Simulation summary

Within r2SCAN, Hf3ZrIr12 (P4/mmm) is found to have a resistivity times mean free path along worst axis of 9.66 ×10⁻¹⁶ Ω m². La5NS4 (R-3m) was studied in r2SCAN, where its resistivity times mean free path along worst axis equals 18.3 ×10⁻¹⁶ Ω m². Y3Ru2Hg (P4/mmm) was studied in r2SCAN, where its resistivity times mean free path along worst axis equals 12.7 ×10⁻¹⁶ Ω m². Ba3Au (Cmcm, No. 63) was studied in r²SCAN+rVV10, where its resistivity times mean free path along worst axis equals 44.3 ×10⁻¹⁶ Ω m² and its spin polarisation of current equals 21 %. Within r2SCAN, TbCuAl (P-62m, No. 189) is found to have a resistivity times mean free path along worst axis of 19.7 ×10⁻¹⁶ Ω m². Within r2SCAN, Ba2Ca2Ga3 (C2/m, No. 12) is found to have a resistivity times mean free path along worst axis of 55.1 ×10⁻¹⁶ Ω m² and a spin polarisation of current of -1 %. CaAg6Sn6 (Immm, No. 71) was studied in r2SCAN, where its resistivity times mean free path along worst axis equals 26.6 ×10⁻¹⁶ Ω m². Sr3PdIn3 (C2/m, No. 12) was studied in r2SCAN, where its resistivity times mean free path along worst axis equals 63.7 ×10⁻¹⁶ Ω m². CoCr2Te4 (C2/m, No. 12) was studied in r2SCAN, where its resistivity times mean free path along worst axis equals 55.1 ×10⁻¹⁶ Ω m² and its spin polarisation of current equals 65 %. Within r²SCAN+rVV10, La2FeC (Immm, No. 71) is found to have a resistivity times mean free path along worst axis of 47.0 ×10⁻¹⁶ Ω m². Within r2SCAN, Sc6PdP2S3 (C2/m, No. 12) is found to have a resistivity times mean free path along worst axis of 37.9 ×10⁻¹⁶ Ω m². Within r2SCAN, BaGaSn2 (P2_1/m, No. 11) is found to have a resistivity times mean free path along worst axis of 172 ×10⁻¹⁶ Ω m².